Computed values

Calculations on VNiGe (I4/mmm) (cell parameters taken from TiVGe) with GGA-PBEsol yield an average DOS within approximately ±0.2 eV of the Fermi level of 0.999 states/eV per atom.
Calculations on W₅Ti₂ (Fmmm) (-1.5% (001) biaxial strain) with r²SCAN yield an average DOS within approximately ±0.2 eV of the Fermi level of 0.846 states/eV per atom, a strain energy of 11.11 meV per atom and a ⟨σ_∥⟩ (tension positive) of -7.230 GPa.
With PBEsol+SOC, we obtain for AuAgPd2In2 (P3m1) an average DOS within approximately ±0.2 eV of the Fermi level of 0.398 states/eV per atom.
Calculations on Mo2Ag3Co3 (Amm2) (+3% uniaxial strain along [010]) with GGA-PBEsol yield an average DOS within approximately ±0.2 eV of the Fermi level of 1.104 states/eV per atom, a near-E_F spin polarization of -0.45 %, a largest atomic spin magnetic moment of 0.664 Bohr magnetons, a strain energy of 5.662 meV per atom and a uniaxial stress σ (positive in tension) of 3.650 GPa.